Simulation summary

Task: estimate the DFT-r2SCAN result for the Ca-Pd-Pt-Ga compound Ca2PdPt3Ga4 (space group P-4m2).
Answer: V_zz(Ca) 1.47 ×10²¹ V/m², electric field gradient asymmetry η at the calcium nucleus 0.14, magnitude of C_Q(Ca) 1.45 MHz, highest nuclear quadrupole resonance frequency of calcium 0.311 MHz, V_zz(Pd) 6.31 ×10²¹ V/m² and electric field gradient asymmetry η at the palladium nucleus 0.00

Task: estimate the DFT-r2SCAN result for sodium yttrium sulfide (space group R-3m).
Answer: V_zz(S) -0.05 ×10²¹ V/m², electric field gradient asymmetry η at the sulfur nucleus 0.00, magnitude of C_Q(S) 0.084 MHz and highest nuclear quadrupole resonance frequency of sulfur 0.042 MHz

Task: estimate the r²SCAN+rVV10 result for sodium hexachlorotitanate(IV) (space group R-3).
Answer: V_zz(Na) 0.29 ×10²¹ V/m², electric field gradient asymmetry η at the sodium nucleus 0.00, magnitude of C_Q(Na) 0.734 MHz, highest nuclear quadrupole resonance frequency of sodium 0.367 MHz, V_zz(Ti) 0.079 ×10²¹ V/m² and electric field gradient asymmetry η at the titanium nucleus 0.00

Task: estimate the r²SCAN+U result for K2FeNpO6 (potassium iron neptunium oxide) (space group Fm-3m).
Answer: V_zz(K) 0.005 ×10²¹ V/m², electric field gradient asymmetry η at the potassium nucleus 0.00, magnitude of C_Q(K) 0.0079 MHz, highest nuclear quadrupole resonance frequency of potassium 0.004 MHz, V_zz(Fe) -0.062 ×10²¹ V/m² and electric field gradient asymmetry η at the iron nucleus 0.00